crystal	system	theory	remark	shortest N-Ta bond length between adsorbate and surface [Å]
N2H4/θ-TaN(0001), bare Ta termination	undissociated, 1.12 molecules/nm²	RPBE	the surface is metastable, as it has a lower form; at best metastable, as a reacted form is lower in r2SCAN+rVV10	2.36